Relaxed structures from a DFT study of interstitial H near the interface of HfO2/SiO2 on Si(001)

They can include metastable forms and reference structures, such as a clean host or a free molecule. Learned potentials proposed many of the starting structures, and made any amorphous part.

A periodic cell (H5Hf33O130Si122, net moment 1 μB), relaxed in HSE06:
290
Lattice="10.8885 0 0 0 10.8885 0 1.0762 -0.3654 37.9438" pbc="T T T"
O 2.85 2.733 0.167
O 8.315 8.122 0.222
Si 4.028 3.856 0.299
Si 9.458 9.273 0.273
Si 1.591 1.735 0.432
Si 2.002 7.061 0.38
Si 4.099 9.399 0.429
Si 7.196 6.982 0.506
Si 7.504 1.804 0.585
Si 9.17 3.579 0.625
Si 0.239 8.154 1.546
Si 2.822 0.059 1.624
Si 8.479 0.024 1.72
Si 5.667 2.787 1.663
Si 3.022 5.471 1.721
Si 5.626 8.203 1.749
Si 8.3 5.392 1.804
Si 0.096 2.769 1.861
Si 4.264 1.387 2.98
Si 9.78 6.802 2.993
Si 1.522 9.539 3.001
Si 7.028 9.581 3.048
Si 1.554 4.168 3.07
Si 4.336 6.81 3.13
Si 9.777 1.3 3.197
Si 6.918 4.113 3.162
Si 5.621 0.036 4.379
Si 2.92 2.748 4.371
Si 8.34 2.714 4.435
Si 0.205 5.499 4.435
Si 2.904 8.198 4.382
Si 8.4 8.171 4.36
Si 5.637 5.475 4.535
Si 0.25 10.843 4.493
Si 1.599 1.382 5.781
Si 6.969 1.373 5.774
Si 4.24 4.089 5.796
Si 9.723 4.101 5.766
Si 7.055 6.844 5.795
Si 1.556 6.857 5.774
Si 9.725 9.503 5.787
Si 4.276 9.553 5.755
Si 8.348 0.002 7.095
Si 0.203 2.738 7.116
Si 5.624 2.738 7.13
Si 2.897 5.482 7.119
Si 5.659 8.202 7.117
Si 2.944 0.029 7.151
Si 8.384 5.457 7.157
Si 11.084 8.169 7.156
Si 9.701 1.368 8.447
Si 4.303 1.389 8.519
Si 1.549 4.125 8.474
Si 6.985 4.09 8.488
Si 4.289 6.822 8.46
Si 9.734 6.818 8.528
Si 1.561 9.543 8.487
Si 7.015 9.556 8.49
Si 11.036 -0.003 9.804
Si 8.333 2.702 9.828
Si 2.938 2.799 9.822
Si 5.627 5.462 9.836
Si 2.959 8.195 9.825
Si 5.683 0.03 9.86
Si 11.091 5.451 9.869
Si 8.353 8.189 9.863
Si 1.535 1.398 11.052
Si 9.669 4.083 11.161
Si 1.604 6.829 11.175
Si 6.961 6.831 11.196
Si 4.343 9.544 11.192
Si 9.696 9.554 11.242
Si 7.02 1.356 11.279
Si 4.299 4.125 11.252
Si 2.934 0.096 12.371
Si 11.042 2.676 12.422
Si 8.306 5.458 12.52
Si 11.123 8.187 12.512
Si 5.659 2.743 12.619
Si 2.955 5.536 12.599
Si 5.669 8.188 12.631
Si 8.33 -0.035 12.699
Si 1.484 4.091 13.701
Si 1.647 9.615 13.726
Si 9.734 6.811 13.777
Si 9.774 1.343 13.923
Si 4.224 1.361 13.874
Si 6.996 4.123 13.989
Si 4.25 6.932 14.053
Si 6.971 9.502 14.151
Si 2.581 2.557 15.047
Si 10.867 5.245 15.052
Si 0.544 0.196 15.15
Si 8.703 2.99 15.169
Si 3.266 8.802 15.201
Si 5.044 10.468 15.172
Si 5.859 5.754 15.296
O 1.549 1.409 15.578
O 9.796 4.129 15.644
O 7.135 6.698 15.696
H 0.761 5.873 16.137
Si 7.522 8.214 16.152
O 3.028 3.349 16.392
O 8.158 2.222 16.505
H 5.325 0.028 16.565
O 11.199 10.274 16.559
O 5.142 5.407 16.72
O 2.487 8.686 16.672
O 8.897 8.117 17.029
H 6.491 8.714 17.101
Si 1.285 9.392 17.527
Si 2.577 3.409 17.943
O 6.461 3.539 17.929
Si 7.861 2.731 18.009
O 10.046 5.947 18.027
O 1.061 4.014 18.077
Si 5.313 4.654 18.129
Si 9.802 7.53 18.241
O 11.232 8.279 18.227
O 9.218 3.505 18.484
O 2.657 1.929 18.559
O 3.817 4.231 18.617
Si 10.498 4.517 18.658
O 1.966 10.291 18.686
O 7.492 1.504 18.967
O 5.942 5.58 19.301
Si 2.062 0.79 19.517
O 9.041 7.762 19.68
O 11.448 1.293 19.896
O 6.679 10.091 19.995
O 10.709 4.734 20.233
Si 7.541 0.564 20.267
O 9.132 0.273 20.479
Si 6.376 5.207 20.82
O 2.932 0.625 20.862
Si 10.399 1.053 21.074
O 7.817 4.557 21.106
Si 9.198 8.006 21.272
Hf 5.997 8.815 21.315
O 5.266 4.188 21.451
O 6.371 6.679 21.518
O 7.067 1.236 21.647
O 3.239 5.791 21.689
O 10.343 8.979 21.669
Hf 9.707 4.482 21.846
O 10.033 2.432 21.918
O 4.151 8.255 21.896
O 9.321 6.592 22.111
O 7.844 8.571 22.074
O 2.841 3.18 22.185
Si 3.876 4.4 22.211
O 1.555 7.741 22.169
O 11.07 0.311 22.349
Si 3.013 7.221 22.391
O 5.419 10.278 22.593
Hf 3.128 1.069 22.777
O 11.27 4.827 23.169
Hf 0.705 9.269 23.16
O 2.604 9.993 23.295
Hf 7.567 6.653 23.35
Hf 6.575 0.872 23.537
O 4.881 1.955 23.585
O 1.588 1.85 23.745
O 6.46 5.028 23.846
O 3.833 4.628 23.866
Hf 10.437 1.572 23.967
O 8.404 2.005 24.021
O 8.846 4.884 23.97
O 3.343 7.241 24.063
O 5.872 7.628 24.068
Hf 4.442 9.223 24.147
Hf 1.839 3.858 24.198
Hf 10.417 6.06 24.745
O 11.458 7.856 24.683
O 8.719 7.461 24.804
O 10.641 10.64 24.751
O 6.219 10.179 24.909
Hf 7.492 3.629 25.036
Hf 5.034 5.94 25.012
O 3.712 0.351 25.096
O 11 3.087 25.279
O 6.566 1.701 25.54
O 1.367 5.51 25.473
Hf 4.528 2.209 25.723
O 2.709 3.034 25.913
O 5.577 4.029 25.953
Hf 2.151 7.34 26.031
O 3.704 8.796 26.046
O 6.691 6.29 26.349
O 3.746 6.047 26.527
O 8.608 9.789 26.537
O 9.783 6.019 26.623
Hf 6.827 -0.222 26.769
Hf 8.296 7.601 26.802
Hf 10.525 10.451 26.807
O 1.455 0.795 26.878
O 7.979 3.775 26.931
O 1.278 9.144 26.893
Hf 3.018 10.492 26.934
O 9.926 1.478 27.063
Hf 0.933 2.732 27.18
O 4.687 0.927 27.369
O 6.502 8.849 27.579
Hf 6.505 4.939 27.917
O 9.97 7.953 28.039
O 1.937 6.923 28.086
O 7.256 1.161 28.198
O 10.38 3.934 28.22
O 2.235 3.807 28.34
Hf 8.868 2.518 28.399
O 4.902 3.707 28.493
Hf 3.374 5.489 28.513
O 8.021 6.194 28.564
Hf 9.953 5.878 28.763
O 5.212 6.422 28.863
O 2.769 9.736 28.896
O 10.617 10.348 28.885
Hf 0.827 8.53 28.994
Hf 5.589 1.902 29.218
O 0.915 1.888 29.377
O 7.292 3.484 29.428
Hf 5.763 8.359 29.408
O 5.399 10.509 29.668
O 3.723 1.529 29.917
O 11.061 6.954 30.128
Hf 2.349 2.991 30.221
O 9.261 1.888 30.286
O 2.888 5.125 30.395
O 7.372 8.236 30.393
Hf 3.605 10.39 30.544
Hf 10.886 0.503 30.6
O 9.538 4.663 30.777
O 4.413 8.507 30.916
O 0.896 9.376 30.9
O 5.849 2.509 31.262
Hf 7.922 3.258 31.417
O 1.936 0.864 31.622
O 1.06 3.703 31.684
Si 10.58 4.511 31.99
Si 7.711 8.425 31.958
O 3.507 3.405 32.079
O 7.068 4.937 32.107
O 9.169 7.862 32.21
Hf 11.158 7.879 32.155
O 9.876 0.113 32.294
O 2.398 7.231 32.274
O 7.464 9.968 32.341
Si 4.823 2.611 32.528
Hf 2.515 5.205 32.476
O 11.24 5.829 32.632
O 7.814 1.724 32.65
O 3.204 9.856 32.716
O 6.508 7.605 32.775
Si 8.409 0.264 32.944
O 4.241 1.133 32.892
Si 2.732 0.488 33.011
O 4.73 5.971 32.966
Hf 4.055 7.972 32.977
O 9.776 3.607 33.104
Si 6.378 5.957 33.115
O 5.423 3.315 33.868
O 11.18 8.725 33.948
O 1.912 0.794 34.329
O 2.437 5.228 34.435
O 7.185 5.855 34.528
O 8.261 0.082 34.566
Si 9.984 3.448 34.762
O 3.416 7.641 34.833
O 11.507 2.893 35.109
O 8.793 2.515 35.281
O 9.624 4.917 35.316
O 9.258 7.468 35.265
O 3.481 2.533 35.353
Si 5.104 2.795 35.395
Si 10.749 8.147 35.38
O 6.198 1.578 35.534
Si 1.95 1.958 35.467
Si 8.478 6.069 35.497
Si 2.444 6.478 35.454
Si 7.809 1.254 35.578
O 11.827 7.003 35.747
O 5.427 3.797 36.639
O 10.793 9.227 36.623
O 1.863 1.262 36.926
O 2.867 5.91 36.917
O 7.851 6.012 36.992
O 8.144 0.799 37.08
H 10.723 3.631 37.236
H 5.822 9.605 37.162
O 4.09 7.903 37.903

A periodic cell (H9Hf66O260Si244, charge +1), relaxed in HSE06:
579
Lattice="10.8885 10.8885 0 -10.8885 10.8885 0 1.0762 -0.3654 37.9438" pbc="T T T"
O -2.566 8.11 0.217
O -8.032 13.611 0.163
O 2.855 13.612 0.161
O -2.566 18.998 0.217
Si -1.423 9.262 0.261
Si -6.855 14.734 0.287
Si 4.033 14.735 0.285
Si -1.423 20.15 0.261
Si 1.597 1.724 0.418
Si 2.008 7.048 0.368
Si -6.782 9.386 0.423
Si 4.107 9.387 0.423
Si 1.596 12.613 0.417
Si 2.007 17.937 0.368
Si -3.684 6.969 0.494
Si -3.685 17.858 0.494
Si -1.71 3.569 0.615
Si -3.38 12.68 0.575
Si 7.508 12.68 0.574
Si -1.71 14.458 0.615
Si 0.246 8.143 1.541
Si 0.246 19.031 1.541
Si -8.059 10.939 1.618
Si 2.829 10.939 1.617
Si 3.027 5.457 1.713
Si -5.253 8.19 1.742
Si 5.635 8.19 1.742
Si -2.405 10.9 1.711
Si 8.483 10.9 1.71
Si -5.215 13.665 1.658
Si 5.672 13.665 1.655
Si 3.027 16.345 1.712
Si -2.578 5.381 1.798
Si -2.578 16.27 1.798
Si 0.101 2.758 1.852
Si 0.102 13.647 1.852
Si -1.101 6.79 2.987
Si -9.361 9.53 2.99
Si 1.528 9.53 2.99
Si -3.855 9.568 3.04
Si 7.033 9.569 3.04
Si -6.618 12.263 2.973
Si 4.271 12.264 2.971
Si -1.101 17.679 2.988
Si 1.559 4.156 3.06
Si -6.548 6.797 3.118
Si 4.341 6.798 3.118
Si 1.56 15.044 3.06
Si -1.106 1.288 3.185
Si -3.966 4.104 3.15
Si -1.105 12.177 3.185
Si -3.965 14.993 3.153
Si -2.543 2.704 4.424
Si 0.211 5.485 4.43
Si -7.979 8.186 4.375
Si -2.484 8.16 4.359
Si 2.91 8.188 4.374
Si -5.26 10.911 4.374
Si 5.629 10.913 4.373
Si -7.963 13.624 4.367
Si -2.541 13.592 4.426
Si 2.928 13.625 4.367
Si 0.212 16.374 4.43
Si -2.484 19.05 4.359
Si -5.248 5.464 4.526
Si -10.633 10.831 4.484
Si 0.256 10.832 4.485
Si -5.248 16.353 4.526
Si -6.606 9.539 5.747
Si 4.282 9.542 5.746
Si -1.163 4.088 5.756
Si 4.247 4.079 5.788
Si -3.834 6.832 5.79
Si 1.565 6.844 5.766
Si 7.055 6.834 5.789
Si -1.154 9.493 5.781
Si -3.909 12.248 5.766
Si 6.98 12.249 5.767
Si -9.286 12.257 5.773
Si 1.605 12.257 5.773
Si -1.157 14.976 5.758
Si 4.25 14.967 5.79
Si 1.566 17.73 5.767
Si -1.154 20.381 5.782
Si 0.202 2.722 7.111
Si -2.5 5.446 7.149
Si 2.905 5.47 7.119
Si -5.232 8.186 7.121
Si 5.659 8.191 7.119
Si -7.943 10.901 7.143
Si -2.529 10.88 7.096
Si 2.95 10.905 7.145
Si 8.361 10.882 7.097
Si -5.257 13.614 7.122
Si 0.213 13.614 7.114
Si 5.637 13.617 7.123
Si -2.498 16.335 7.146
Si 2.909 16.358 7.12
Si 0.203 8.156 7.151
Si 0.205 19.043 7.151
Si -1.178 1.357 8.46
Si -3.891 4.08 8.482
Si 1.542 4.116 8.46
Si -6.596 6.806 8.476
Si -1.15 6.806 8.52
Si 4.289 6.813 8.469
Si -9.322 9.526 8.483
Si -3.865 9.542 8.482
Si 1.568 9.528 8.48
Si 7.024 9.545 8.483
Si -1.172 12.244 8.452
Si -6.582 12.265 8.503
Si 4.315 12.266 8.505
Si -3.895 14.97 8.473
Si 1.561 14.999 8.472
Si -1.148 17.691 8.52
Si 2.922 2.776 9.798
Si -5.24 5.445 9.845
Si 5.642 5.446 9.834
Si -7.94 8.178 9.84
Si 2.948 8.182 9.841
Si -5.207 10.902 9.845
Si 0.166 10.868 9.811
Si 5.697 10.915 9.85
Si 11.049 10.861 9.812
Si -2.546 13.591 9.822
Si 8.344 13.593 9.839
Si 2.959 13.675 9.818
Si 0.2 5.439 9.867
Si -2.529 8.174 9.861
Si 8.366 8.177 9.859
Si 0.213 16.33 9.865
Si 1.574 12.26 11.046
Si 1.548 1.375 11.055
Si -1.21 4.082 11.18
Si 4.268 4.12 11.212
Si -3.904 6.814 11.206
Si 1.572 6.825 11.192
Si 6.976 6.821 11.195
Si -6.539 9.528 11.184
Si -1.187 9.537 11.244
Si 4.358 9.536 11.172
Si -3.869 12.243 11.249
Si -1.2 14.957 11.16
Si 1.584 17.707 11.203
Si 9.7 9.532 11.253
Si 7.025 12.245 11.273
Si 4.32 14.992 11.255
Si 0.164 2.651 12.415
Si -7.937 10.962 12.378
Si 2.98 10.976 12.384
Si 0.2 13.556 12.399
Si -2.517 16.366 12.529
Si -2.554 5.461 12.559
Si 2.942 5.519 12.584
Si -5.211 8.177 12.619
Si 0.21 8.171 12.563
Si 5.681 8.191 12.615
Si -5.296 13.583 12.568
Si 5.68 13.621 12.646
Si 2.976 16.413 12.586
Si 0.218 19.055 12.566
Si -2.596 10.829 12.672
Si 8.33 10.85 12.683
Si 1.518 4.043 13.687
Si -9.229 9.602 13.734
Si 1.689 9.588 13.71
Si 1.553 14.932 13.687
Si -1.032 12.125 13.833
Si -4.1 15.168 13.814
Si -1.163 6.813 13.915
Si -6.639 12.191 13.913
Si 4.284 12.204 13.916
Si 9.781 12.21 13.914
Si -1.157 17.701 13.934
Si -6.635 6.924 14.042
Si 4.211 6.962 14.012
Si 7.012 15.012 14.014
Si 7.005 9.481 14.138
Si -3.894 9.467 14.15
H -3.283 14.218 14.774
Si 2.606 2.524 15.049
Si 0.08 16.073 15.048
Si 0.041 5.18 15.053
Si 0.609 11.038 15.14
Si 2.629 13.407 15.058
Si 0.553 0.185 15.152
Si -2.165 2.966 15.176
Si -7.616 8.777 15.208
Si 3.281 8.799 15.215
Si -5.798 10.403 15.217
Si 5.106 10.41 15.224
Si -5.035 5.764 15.306
Si 5.781 5.844 15.308
Si -1.862 13.622 15.34
Si -2.642 7.836 15.46
Si 8.234 7.845 15.46
O 1.552 1.399 15.581
O -1.05 4.083 15.646
O 1.546 12.295 15.575
O 7.057 6.752 15.739
O -1.01 14.944 15.661
O -3.827 6.764 15.755
H 0.833 5.802 16.135
H 0.848 16.687 16.149
O 3.045 3.329 16.386
O 3.032 14.224 16.397
O 0.332 10.244 16.542
O 8.177 13.083 16.506
H -5.519 10.849 16.612
H 5.387 10.834 16.624
O -2.538 12.95 16.627
O 0.321 21.144 16.553
O 5.093 5.423 16.71
O 2.504 8.665 16.679
O 5.121 16.288 16.711
O 2.494 19.551 16.674
O -1.966 8.09 16.939
O -1.986 18.977 16.942
Si 1.297 9.367 17.535
Si 1.292 20.263 17.53
O -4.342 14.455 17.708
Si 2.603 3.373 17.943
O 6.497 14.453 17.888
O -0.83 5.922 17.984
Si 7.877 13.616 18.006
Si 2.593 14.28 17.955
O -0.834 16.823 17.983
O 1.098 4.004 18.085
Si -2.993 13.625 18.051
O 1.079 14.895 18.088
Si -5.533 15.502 18.08
Si 5.328 15.541 18.121
Si -1.089 7.507 18.19
O 0.346 8.254 18.208
Si -1.097 18.409 18.192
O 0.337 19.149 18.202
O -1.642 3.482 18.473
O -8.227 12.777 18.543
O -1.648 14.409 18.514
O 3.886 4.147 18.601
Si -0.368 4.505 18.648
O 2.664 12.794 18.553
O 3.841 15.093 18.618
O -8.918 10.263 18.692
O 1.968 10.276 18.686
Si -0.362 15.425 18.674
O 7.464 12.408 18.967
O -3.501 12.501 19.057
O 6.008 5.49 19.266
O -4.944 5.581 19.291
Si -8.822 11.653 19.525
Si 2.069 11.663 19.525
O -1.866 7.755 19.615
O -1.869 18.652 19.619
O 0.565 1.274 19.89
O 0.569 12.174 19.892
O -4.232 10.115 19.981
O 6.662 10.091 19.972
O -0.17 4.746 20.217
O -0.155 15.67 20.236
Si 7.532 11.447 20.253
Si -3.365 11.464 20.284
O -1.762 11.19 20.398
O 9.126 11.159 20.438
Si -4.509 5.209 20.81
Si -4.497 16.07 20.812
O -7.951 11.497 20.866
O 2.937 11.497 20.864
Si -0.501 1.044 21.056
O -3.069 4.552 21.082
Si -0.504 11.941 21.053
O -3.061 15.416 21.106
Si -1.69 8.001 21.215
Si -1.693 18.891 21.22
Hf -4.897 8.826 21.309
Hf 5.991 8.816 21.302
O -5.617 15.064 21.441
O 5.273 15.075 21.44
O -4.514 6.683 21.501
O 6.375 6.669 21.473
O -0.527 8.961 21.591
O 7.073 12.106 21.642
O -0.53 19.847 21.607
O 3.245 5.778 21.667
O -3.787 12.094 21.691
O 3.244 16.671 21.672
Hf -1.179 4.479 21.831
Hf -1.171 15.371 21.847
O -0.858 2.429 21.892
O -6.74 8.25 21.867
O 4.145 8.246 21.858
O -0.857 13.323 21.893
O -3.034 8.58 22.028
O 7.849 8.572 22.034
O -1.575 6.591 22.064
O 1.553 7.723 22.147
O -1.58 17.478 22.061
O 2.852 3.166 22.178
Si 3.882 4.391 22.202
O 2.853 14.057 22.177
Si 3.883 15.283 22.202
O 1.556 18.616 22.151
O 0.146 0.293 22.337
O 0.127 11.18 22.335
Si 3.014 7.21 22.366
Si 3.016 18.102 22.371
O -5.483 10.282 22.594
O 5.404 10.28 22.579
Hf -7.748 11.945 22.787
Hf 3.14 11.947 22.784
O 0.385 4.821 23.15
Hf 0.693 9.251 23.124
Hf 0.695 20.142 23.132
O 0.392 15.716 23.159
Hf -3.313 6.657 23.326
O -8.297 9.979 23.285
O 2.587 9.98 23.276
Hf -3.314 17.546 23.323
Hf 6.578 11.753 23.533
Hf -4.312 11.747 23.567
O -5.996 12.847 23.591
O 4.893 12.848 23.58
O 1.582 1.837 23.721
O 1.578 12.726 23.714
O -4.42 5.033 23.826
O -4.419 15.923 23.825
O 3.835 4.628 23.852
O -2.037 4.884 23.941
O 3.836 15.515 23.854
O -2.033 15.772 23.943
Hf -0.455 1.56 23.955
O 3.348 7.238 24.038
O -5.011 7.632 24.041
O 5.875 7.631 24.028
Hf -0.457 12.448 23.959
O -2.483 12.894 24.023
O 8.403 12.892 24.003
O 3.348 18.126 24.044
Hf -6.453 9.215 24.14
Hf 4.435 9.218 24.13
Hf 1.839 3.848 24.181
Hf 1.843 14.735 24.185
Hf -0.468 6.051 24.732
O 0.57 7.846 24.655
O -0.25 10.628 24.737
O 10.637 10.63 24.737
Hf -0.467 16.94 24.739
O 0.57 18.734 24.663
O -2.164 7.458 24.784
O -2.167 18.343 24.783
O -4.675 10.165 24.917
O 6.214 10.172 24.896
Hf 5.039 5.942 24.99
Hf -3.394 14.519 25.021
Hf 7.495 14.516 25.017
Hf 5.041 16.828 24.994
O -7.179 11.238 25.073
O 3.706 11.238 25.062
O 0.113 3.082 25.261
O 0.116 13.969 25.263
O 1.372 5.503 25.455
O -4.316 12.583 25.549
O 6.575 12.582 25.532
O 1.373 16.39 25.465
Hf -6.356 13.098 25.724
Hf 4.537 13.094 25.715
O 2.709 3.025 25.895
O 2.712 13.909 25.894
O -5.308 14.918 25.928
O 5.581 14.914 25.929
Hf 2.151 7.334 26.011
O -7.184 8.791 26.035
O 3.704 8.792 26.025
Hf 2.153 18.221 26.017
O -4.194 6.284 26.331
O 6.692 6.288 26.329
O 3.75 6.046 26.507
O -2.284 9.784 26.528
O 8.606 9.781 26.521
O 3.752 16.933 26.511
O -1.105 6.012 26.607
O -1.108 16.901 26.611
Hf -2.591 7.595 26.787
Hf 8.296 7.597 26.787
Hf -0.365 10.445 26.793
Hf 10.524 10.444 26.793
Hf -4.068 10.653 26.779
Hf 6.822 10.658 26.759
O 1.454 0.789 26.86
O -2.907 3.768 26.912
O 1.276 9.135 26.873
Hf -7.874 10.486 26.92
Hf 3.015 10.486 26.914
O 1.454 11.677 26.86
O -2.908 14.661 26.915
O 1.277 20.024 26.876
O -0.963 1.472 27.045
O -0.962 12.362 27.049
Hf 0.931 2.726 27.165
Hf 0.932 13.614 27.167
O 4.69 11.795 27.347
O -6.201 11.799 27.357
O -4.38 8.828 27.573
O 6.504 8.837 27.566
Hf -4.381 4.931 27.899
Hf -4.384 15.824 27.9
O -0.917 7.946 28.023
O -0.918 18.835 28.025
O 1.936 6.914 28.066
O 1.94 17.804 28.07
O -0.507 3.928 28.206
O -3.629 12.041 28.197
O 7.257 12.04 28.186
O -0.506 14.818 28.207
O 2.238 3.798 28.322
O 2.239 14.686 28.323
Hf -2.02 13.403 28.386
Hf 8.868 13.4 28.384
Hf 3.371 5.483 28.493
O -2.867 6.187 28.547
O -5.982 14.578 28.462
O 4.907 14.576 28.463
Hf 3.374 16.37 28.495
O -2.87 17.08 28.548
Hf -0.935 5.871 28.75
O 5.211 6.41 28.847
Hf -0.938 16.761 28.753
O -5.674 6.406 28.851
O -8.123 9.732 28.879
O 2.77 9.729 28.873
O -0.27 10.341 28.871
O 10.618 10.342 28.871
Hf 0.829 8.524 28.977
Hf 0.828 19.413 28.979
Hf -5.297 12.785 29.209
Hf 5.592 12.78 29.207
O 0.918 1.881 29.362
Hf -5.121 8.341 29.401
Hf 5.765 8.348 29.396
O 0.918 12.77 29.361
O -3.595 14.371 29.415
O 7.294 14.368 29.413
O -5.488 10.493 29.649
O 5.399 10.498 29.652
O -7.161 12.41 29.906
O 3.726 12.409 29.901
O 0.175 6.949 30.113
O 0.174 17.837 30.114
Hf 2.352 2.984 30.207
Hf 2.352 13.872 30.207
O -1.624 12.774 30.272
O 9.263 12.771 30.271
O 2.894 5.117 30.377
O -3.512 8.224 30.386
O 7.373 8.228 30.383
O 2.893 16.005 30.378
Hf -7.281 10.379 30.528
Hf 3.603 10.379 30.526
Hf 0.001 11.386 30.585
Hf 10.889 11.386 30.586
O -1.348 4.656 30.766
O -1.349 15.546 30.767
O -6.476 8.495 30.904
O 4.412 8.497 30.901
O 0.904 9.371 30.883
O 0.899 20.258 30.886
O 5.852 13.39 31.248
O -5.035 13.391 31.25
Hf -2.963 14.141 31.404
Hf 7.925 14.14 31.402
O 1.939 0.858 31.608
O 1.94 11.748 31.607
O 1.064 3.699 31.668
O 1.063 14.587 31.668
Si 7.714 8.42 31.948
Si -0.304 4.505 31.978
Si -3.173 8.418 31.95
Si -0.305 15.394 31.978
O 3.511 3.4 32.065
O -3.817 4.93 32.097
Hf 0.274 7.874 32.14
O 3.511 14.287 32.064
O -3.816 15.819 32.098
Hf 0.272 18.762 32.142
O -1.713 7.857 32.203
O -1.716 18.745 32.2
O 2.402 7.225 32.261
O -3.421 9.962 32.331
O 7.467 9.963 32.33
O -1.009 10.995 32.279
O 9.879 10.996 32.281
O 2.401 18.112 32.263
Hf 2.519 5.2 32.46
Si -6.063 13.493 32.516
Si 4.827 13.493 32.515
Hf 2.519 16.087 32.461
O 0.357 5.824 32.618
O -3.07 12.607 32.639
O 7.819 12.608 32.639
O 0.356 16.711 32.619
O -7.68 9.85 32.702
O 3.208 9.85 32.701
O -4.376 7.599 32.769
O 6.511 7.6 32.766
Si -2.475 11.147 32.932
Si 8.413 11.148 32.931
O -6.644 12.016 32.883
O 4.245 12.016 32.883
O 4.734 5.965 32.954
Hf -6.83 7.965 32.966
Hf 4.06 7.967 32.963
Si -8.152 11.371 32.996
Si 2.737 11.371 32.995
O 4.734 16.853 32.955
O -1.104 3.6 33.095
Si -4.506 5.95 33.104
Si 6.382 5.952 33.104
O -1.106 14.489 33.094
O 0.297 8.716 33.937
O -5.463 14.198 33.857
O 5.426 14.198 33.856
O 0.295 19.605 33.938
O 1.918 0.787 34.317
O 1.917 11.676 34.315
O 2.442 5.22 34.421
O 2.441 16.108 34.422
O -3.699 5.846 34.518
O -3.701 16.737 34.518
O -2.62 10.965 34.555
O 8.267 10.965 34.554
Si -0.897 3.441 34.751
O 3.42 7.634 34.821
Si -0.898 14.33 34.75
O 3.419 18.522 34.823
O 0.624 2.885 35.104
O 0.623 13.774 35.103
O 3.486 2.524 35.348
O -1.258 4.909 35.309
O -1.626 7.46 35.258
O -2.088 13.396 35.275
O 3.486 13.413 35.347
O 8.801 13.396 35.275
O -1.26 15.798 35.307
O -1.627 18.349 35.259
Si 2.449 6.47 35.439
Si -0.133 8.137 35.367
Si -5.779 13.675 35.382
Si 5.109 13.676 35.381
Si 2.447 17.358 35.44
Si -0.135 19.026 35.368
Si 1.955 1.949 35.455
Si -2.405 6.06 35.485
O -4.684 12.46 35.524
O 6.204 12.462 35.524
Si 1.955 12.838 35.454
Si -2.406 16.949 35.485
Si -3.073 12.135 35.566
Si 7.816 12.136 35.566
O 0.944 6.994 35.737
O 0.942 17.881 35.737
O -0.088 9.216 36.614
O -5.456 14.676 36.631
O 5.431 14.677 36.63
O -0.089 20.104 36.614
O 1.87 1.25 36.915
O 2.873 5.903 36.904
O 1.869 12.139 36.914
O 2.87 16.791 36.905
O -3.031 6.001 36.982
O -3.032 16.889 36.983
O -2.743 11.68 37.071
O 8.146 11.679 37.071
H -0.151 3.631 37.232
H -5.059 9.593 37.157
H 5.83 9.594 37.157
H -0.152 14.52 37.232
O -6.792 7.891 37.9
O 4.097 7.892 37.901
